Within DD-PBE0 on HSE06 geometries, substitutional N on the O site (N(O)) in baddeleyite (ZrO₂) (charge +2, spin 1/2, on the O site with 3 Zr at a mean 2.09 Å, about C1 symmetry, nucleus: O with 3 Zr at 2.06 to 2.13 Å, 2.72 Å from the atom with the most spin) is found to have a ¹⁷O isotropic hyperfine coupling constant of -8.25 MHz, an axial component of the ¹⁷O hyperfine tensor, (A∥ − A_iso)/2 of -4.61 MHz, a ¹⁷O NQCC of -0.86 MHz and a site spin magnetisation (Voronoi-cell integration) of 0.026 electrons. Within HSE, substitutional Cu on the Zn site (Cu(Zn)) in wurtzite ZnO (space group P6₃mc, hexagonal) (charge 0, spin 1/2, about Cs symmetry, nucleus: O with 3 Zn at 1.96 to 1.98 Å and 1 Cu at 1.99 Å, 1.99 Å from the atom with the most spin, mean of 2 alike) (remark: its structure isn't quite that of the measured centre) is found to have a ¹⁷O isotropic hyperfine coupling constant of -7.90 MHz, an axial component of the ¹⁷O hyperfine tensor, (A∥ − A_iso)/2 of -5.58 MHz, a site spin magnetisation (Voronoi-cell integration) of 0.027 electrons, a s-projected spin magnetization within the atom's PAW sphere of 0.001 electrons and a p-orbital spin population in the atom's PAW sphere of 0.024 electrons. Within HSE, an Ag interstitial (Agᵢ) in alpha-quartz SiO₂ (charge 0, spin 1/2, about C2 symmetry, nucleus: O with 2 Si at 1.62 to 1.63 Å, 2.96 Å from the atom with the most spin, mean of 2 alike) (remark: this charge is never the stable one) is found to have a ¹⁷O isotropic hyperfine coupling constant of -13.1 MHz, an axial component of the ¹⁷O hyperfine tensor, (A∥ − A_iso)/2 of -0.79 MHz, a ¹⁷O NQCC of -5.33 MHz, a quadrupole asymmetry parameter of 0.35, a site spin magnetisation (Voronoi-cell integration) of 0.012 electrons and a s-projected spin magnetization within the atom's PAW sphere of 0.001 electrons. Within r2SCAN on HSE06 geometries, the Al–N complex (Al(Ga)–N(O)) in ZnGaInO₄ (space group P2/m, monoclinic) (Ga and Zn ordered in rows, charge +2, spin 1/2, on the O site with 2 Ga and 2 Zn at a mean 1.99 Å, about Cs symmetry, nucleus: O with 1 N at 1.37 Å, 1 Al at 2.04 Å and 1 In at 2.23 Å, 1.37 Å from the atom with the most spin) (remark: in a test radical the isotropic part was over 25% off the all-electron value) is found to have a ¹⁷O isotropic hyperfine coupling constant of -48.2 MHz and an axial component of the ¹⁷O hyperfine tensor, (A∥ − A_iso)/2 of -55.8 MHz. A Fe interstitial (Feᵢ) in sapphire (Al₂O₃) (charge +3, spin 1/2, about Ci symmetry, nucleus: O with 1 Fe at 1.89 Å and 4 Al at 1.90 to 2.14 Å, 1.89 Å from the atom with the most spin, mean of 2 alike) was studied in DD-PBE0 on HSE06 geometries, where its ¹⁷O isotropic hyperfine coupling constant equals -0.48 MHz, its axial component of the ¹⁷O hyperfine tensor, (A∥ − A_iso)/2 equals -2.63 MHz and its site spin magnetisation (Voronoi-cell integration) equals -0.004 electrons. Within HSE, substitutional Mo on the Hf site (Mo(Hf)) in monoclinic HfO₂ (charge +1, spin 1/2, about C1 symmetry, nucleus: O with 1 Mo at 1.93 Å and 2 Hf at 2.13 to 2.21 Å, 1.93 Å from the atom with the most spin) is found to have a ¹⁷O isotropic hyperfine coupling constant of 0.26 MHz, an axial component of the ¹⁷O hyperfine tensor, (A∥ − A_iso)/2 of -6.94 MHz, a ¹⁷O NQCC of -3.19 MHz, a quadrupole asymmetry parameter of 0.43, a site spin magnetisation (Voronoi-cell integration) of 0.032 electrons and a p-orbital spin population in the atom's PAW sphere of 0.013 electrons. B on Ge's site in α-quartz GeO2 (space group P3121) (charge +1, spin 1, about C1 symmetry, nucleus: O with 1 B at 1.56 Å and 1 Ge at 1.90 Å, with the most spin) was studied in PBEsol on HSE06 geometries (remark: a lower, rearranged state exists), where its ¹⁷O isotropic hyperfine coupling constant equals -10.1 MHz, its axial component of the ¹⁷O hyperfine tensor, (A∥ − A_iso)/2 equals -39.3 MHz and its site spin magnetisation (Voronoi-cell integration) equals 0.630 electrons. A vacancy of O in hexagonal La2O3 (space group P-3m1) (charge -2, spin 1, on the O site with 4 La at a mean 2.39 Å, about C3v symmetry, nucleus: O with 4 La at 2.34 to 2.43 Å, 4.64 Å from the atom with the most spin, mean of 3 alike) was studied in r2SCAN on HSE06 geometries (remark: in a test radical the isotropic part was over 25% off the all-electron value), where its ¹⁷O isotropic hyperfine coupling constant equals -1.22 MHz and its axial component of the ¹⁷O hyperfine tensor, (A∥ − A_iso)/2 equals -1.01 MHz. Within r2SCAN on HSE06 geometries, the Al–vacancy complex (Al(Ti)–V(O)) in rutile TiO₂ (space group P4₂/mnm, tetragonal) (charge +2, spin 1/2, about C1 symmetry, nucleus: O with 2 Ti at 1.86 to 2.12 Å and 1 Al at 1.89 Å, 2.58 Å from the atom with the most spin) (remark: in a test radical the isotropic part was over 25% off the all-electron value) is found to have a ¹⁷O isotropic hyperfine coupling constant of -9.45 MHz and an axial component of the ¹⁷O hyperfine tensor, (A∥ − A_iso)/2 of -6.83 MHz. Within PBEsol on HSE06 geometries, substitutional Al on the Ti site (Al(Ti)) in tetragonal TiSrO₃ (charge +1, spin 1, about C1 symmetry, nucleus: O with 1 Al at 1.87 Å, 1 Ti at 2.04 Å and 4 Sr at 2.76 to 2.81 Å, 2.58 Å from the atom with the most spin) (remark: some of the distortion may be the host's own) is found to have a ¹⁷O isotropic hyperfine coupling constant of -8.41 MHz, an axial component of the ¹⁷O hyperfine tensor, (A∥ − A_iso)/2 of 10.1 MHz, a ¹⁷O NQCC of -0.90 MHz and a site spin magnetisation (Voronoi-cell integration) of 0.259 electrons. Substitutional C on the O site (C(O)) in MgO (space group Fm3̄m, cubic) (charge 0, spin 1, about D3d symmetry, nucleus: O with 6 Mg at 2.10 Å, 5.95 Å from the atom with the most spin, mean of 6 alike) was studied in HSE, where its ¹⁷O isotropic hyperfine coupling constant equals -0.24 MHz, its axial component of the ¹⁷O hyperfine tensor, (A∥ − A_iso)/2 equals -0.16 MHz, its ¹⁷O NQCC equals -0.01 MHz, its site spin magnetisation (Voronoi-cell integration) equals 0.001 electrons and its p-orbital spin population in the atom's PAW sphere equals 0.001 electrons. Within HSE, substitutional N on the O site (N(O)) in β-Ga₂O₃ (space group C2/m, monoclinic) (charge 0, spin 1/2, on the O site with 3 Ga at a mean 1.87 Å, about Cs symmetry, nucleus: O with 3 Ga at 1.85 to 1.96 Å, 2.68 Å from the atom with the most spin) is found to have a ¹⁷O isotropic hyperfine coupling constant of -19.9 MHz, an axial component of the ¹⁷O hyperfine tensor, (A∥ − A_iso)/2 of -8.89 MHz, a ¹⁷O NQCC of 5.67 MHz, a quadrupole asymmetry parameter of 0.05, a site spin magnetisation (Voronoi-cell integration) of 0.050 electrons and a s-projected spin magnetization within the atom's PAW sphere of 0.003 electrons.